Simulation summary

DD-PBE0 on HSE06 geometries gives Ba on Hf's site next to a vacancy of O in monoclinic HfO2 (space group P21/c) (charge -1, spin 1/2, on the O site with 3 Hf at a mean 2.08 Å, about C1 symmetry) a net spin on all the Ba atoms of 0.17 electrons, a net spin on all the Hf atoms of 0.53 electrons and a net spin on all the O atoms of 0.30 electrons.